First-principles data

- cubic TaKO<sub>3</sub>: PBEsol (remark: doubtful: two programs disagree under PBEsol) power reflection coefficient at 589 nm 19.48 %, extinction coefficient at 193 nm 1.471
- ZrPtAl intermetallic [P-62m]: PBEsol (remark: doubtful: the cells may differ in a second way, such as a distortion that only some of them made, so their differences needn't come from the stated change) power reflection coefficient at 589 nm 55.34 %, index of refraction at 589 nm 3.573, extinction coefficient at 589 nm 3.330, index of refraction at 193 nm 1.504, extinction coefficient at 193 nm 2.170